Calculated properties

Calculations on MnAlSi in I4mm with hybrid DFT (HSE06) (remark: doubtful) yield a directionally averaged hole effective mass (harmonic mean) of 1.125 mₑ.